Calculated properties

TiHf2ScN4 in P2/m, #10
functional: r2SCAN meta-GGA
elastic constant C11: 466 GPa
elastic constant C12: 118 GPa
elastic constant C13: 120 GPa
elastic constant C22: 480 GPa
elastic constant C23: 134 GPa
elastic constant C33: 461 GPa